With DFT-HSE06, we obtain for SrGeN2 [Pbca] a calculated E$_{g}$^dir of 3.87 eV and a calculated band gap with SOC of 3.87 eV.

Calculations on Sr2ZnIrO6 [P-1] with DFT-HSE06 yield a calculated E$_{g}$^dir of 2.04 eV.

With DFT-HSE06, we obtain for Ce2U3O10 [P-1] a calculated E$_{g}$^dir of 0.28 eV.

Calculations on C$_{7}$H$_{12}$N$_{2}$O$_{3}$ [P$\bar{1}$, no. 2] with DFT-HSE06 yield a calculated E$_{g}$^dir of 5.66 eV and a calculated band gap with SOC of 5.66 eV.

With DFT-r2SCAN, we obtain for RbSi [I41/acd] a calculated E$_{g}$^dir of 1.70 eV.

With DFT-HSE06, we obtain for SnLa$_{3}$K$_{3}$S$_{8}$ [R$\bar{3}$m, no. 166] a calculated E$_{g}$^dir of 1.78 eV, a calculated band gap with SOC of 1.73 eV and a calculated minimum direct band gap with spin-orbit coupling of 1.73 eV.

With DFT-HSE06, we obtain for Magnéli phase Ti6O11 [P-1] a calculated E$_{g}$^dir of 1.18 eV.

Calculations on KNaTl2Cl8 [I-4] with r2SCAN+rVV10 yield a calculated E$_{g}$^dir of 2.56 eV and a calculated band gap with SOC of 2.55 eV.

With DFT-HSE06, we obtain for Al$_{2}$PbSe$_{2}$S$_{2}$ [Cccm, no. 66] a calculated E$_{g}$^dir of 3.02 eV, a calculated band gap with SOC of 2.41 eV and a calculated minimum direct band gap with spin-orbit coupling of 2.41 eV.

Calculations on VMnO$_{3}$-II with DFT-HSE06 yield a calculated E$_{g}$^dir of 1.60 eV.

Calculations on Zn$_{3}$TmP$_{3}$ [P6$_{3}$/mmc, no. 194] with DFT-HSE06 (remark: 4f levels left out) yield a calculated E$_{g}$^dir of 2.06 eV.

With DFT-HSE06, we obtain for FeZnGe$_{2}$O$_{6}$ [P2$_{1}$/c, no. 14] a calculated E$_{g}$^dir of 1.64 eV.